Within a mean-field microkinetic model on r2SCAN+rVV10//rev-vdW-DF2 (worse than guessing on published processes), thermal ALD of TiSi2 on Si/Ti-terminated C54-TiSi2(131) (axes a < b < c) from Ti(N(CH3)2)3Cp, then SiH2I2 (doses: 10 Pa for 2 s then 100 Pa for 10 s, with 5 s purges) (remark: this model missed its lab check; the precursor already loosens a ligand as it lands; the model has no sink for the precursor's carbon, so any that stays limits growth; saturation is unsure, as dense layers rebuild the surface; no growth of TiSi2, with solid SiC favoured; that may be false, as this functional puts deposition too far uphill) is found to have a net Si gain per ALD cycle at a substrate temperature of 400 °C of 0.00 atoms/nm² and a net Ti gain per ALD cycle at a substrate temperature of 400 °C of 0.00 atoms/nm².

Within a mean-field microkinetic model on optB88-vdW//rev-vdW-DF2 (worse than guessing on published processes), thermal ALD of ZrSi2 from the precursor ZrI4 and the co-reactant SiH3Cl on Si-terminated ZrSi2(021) (axes c < a < b) (doses: 10 Pa for 2 s then 100 Pa for 10 s, with 5 s purges) (remark: this model missed its lab check; some by-products' volatility is assumed; self-limited growth) is found to have a net Si gain per ALD cycle at a substrate temperature of 400 °C of 0.44 atoms/nm² and a net Zr gain per ALD cycle at a substrate temperature of 400 °C of 0.22 atoms/nm².